| Compound | Symmetry | System | observed | Theory | Remark | Static dielectric constant |
|---|---|---|---|---|---|---|
| trigonal Sc₃Y₂GaN₆ | P3m1, No. 156 | on the lattice of Sc3In2GaN6 | - | r²SCAN | - | 12.0 |
| orthorhombic Mg₂PN₃ | Cmc2₁, No. 36 | +2% biaxial strain in the (100) plane, other dimensions held | - | PBEsol | - | 10.2 |
| hexagonal FrLuS₂ | P6₃/mmc, No. 194 | - | - | r²SCAN | - | 12.0 |
| orthorhombic SrZrO₃ | Pnma, No. 62 | +6.75% shear strain between [010] and [100] | unstrained SrZrO3 (Pnma): static permittivity 38 (ceramic, 293 K) | PBEsol | - | 39.8 |
| tetragonal AlInN₂ | P4̄m2, No. 115 | - | - | PBEsol | doubtful | 10.9 |
| tetragonal YAgSe₂ | P4̄2₁m, No. 113 | - | - | r²SCAN | - | 17.1 |
| trigonal Zr₂CN₄ | P3̄m1, No. 164 | - | - | PBEsol | - | 18.7 |
| monoclinic Mg₃PBr₃ | Pm, No. 6 | on the lattice of Mg3PCl3 | - | PBEsol | - | 6.6 |